Computed values

monoclinic ZrSe3 (#11), under biaxial strain of +1% in the (001) plane
functional: rev-vdW-DF2
median optical transition energy: 3.478 eV
strain energy per atom: 1.651 meV atom⁻¹
avg. in-plane stress (+ = tension): 1.157 GPa

orthorhombic Ca2SnO4 (#70)
functional: DFT-r2SCAN
median optical transition energy: 8.843 eV

trigonal Ba3Ga3Si2SbO14 (#150)
functional: LAK
median optical transition energy: 11.48 eV

trigonal CsCaSbCl6 (#149), under biaxial strain of +0.5% in the (0001) plane
functional: DFT-PBEsol
median optical transition energy: 7.121 eV
strain energy per atom: 0.076 meV atom⁻¹
avg. in-plane stress (+ = tension): 0.126 GPa

AgInTe2 (P21)
functional: DFT-HSE06
median optical transition energy: 4.056 eV

Lu2TaNbO8 (P2)
functional: DFT-PBEsol
median optical transition energy: 8.138 eV

trigonal KNiO6I (#149), ε_[0001] = -1.2%, uniaxial
functional: DFT-r2SCAN
median optical transition energy: 4.035 eV
strain energy per atom: 0.554 meV atom⁻¹
uniaxial stress (+ tensile, − compressive): -0.694 GPa

trigonal PtTl2F6 (#164), ε_[1-100] = -1.5%, uniaxial
functional: DFT-PBEsol
median optical transition energy: 6.839 eV
strain energy per atom: 0.681 meV atom⁻¹
uniaxial stress (+ tensile, − compressive): -0.455 GPa

BaSc2Te4O12 (P-1)
functional: DFT-PBEsol
median optical transition energy: 6.771 eV

monoclinic BaGeAs2O8 (#12), under biaxial strain of +1.6% in the (001) plane
functional: DFT-PBEsol
median optical transition energy: 9.332 eV
strain energy per atom: 3.405 meV atom⁻¹
avg. in-plane stress (+ = tension): 2.700 GPa

triclinic ordered CsAl0.5Ga0.5C2O6 (#2), ε_[100] = -2%, uniaxial
functional: DFT-PBEsol
median optical transition energy: 12.02 eV
strain energy per atom: 2.237 meV atom⁻¹
uniaxial stress (+ tensile, − compressive): -2.489 GPa

tetragonal SrCuSeF (#129), under biaxial strain of -0.75% in the (001) plane
functional: HLE17
median optical transition energy: 6.439 eV

BaBi2HfO6 (R3), on the lattice of SrBi2HfO6
functional: DFT-PBEsol
median optical transition energy: 6.067 eV

BaHfN2O8 (P-3m1)
functional: DFT-r2SCAN
median optical transition energy: 10.24 eV

ilmenite-type ZnSnO3 (R-3), +1.5% shear strain between [11-20] and [0001]
functional: DFT-PBEsol
median optical transition energy: 7.974 eV
strain energy per atom: 0.223 meV atom⁻¹
shear stress: 0.448 GPa

orthorhombic LuAlTa2N4O2 (#42)
functional: r²SCAN+rVV10
median optical transition energy: 4.890 eV

rhombohedral RaPtCl6 (#166), under biaxial strain of +1.5% in the (0001) plane
functional: LAK
median optical transition energy: 7.591 eV

tetragonal BaAlInPo4 (#93)
functional: DFT-HSE06
median optical transition energy: 4.266 eV

La4GeZrO10 (Amm2), on the lattice of La4HfZrO10
functional: DFT-r2SCAN
median optical transition energy: 8.586 eV

tetragonal MgLi2SiS4 (#121)
functional: HSE06+BSE
median optical transition energy: 7.131 eV

LaInCu2Te4 (P2/m)
functional: DFT-r2SCAN
median optical transition energy: 2.983 eV

trigonal CaSn2S3 (#164), P = 1.5 GPa
functional: DFT-r2SCAN
median optical transition energy: 3.649 eV

Zr2SOH2Br2 (Pm), +1.2% shear strain between [100] and [010]
functional: r²SCAN+D3(BJ)
median optical transition energy: 6.006 eV
strain energy per atom: 0.557 meV atom⁻¹
shear stress: 0.853 GPa

cubic GeHfO3 (#221)
functional: HSE06+BSE
median optical transition energy: 4.777 eV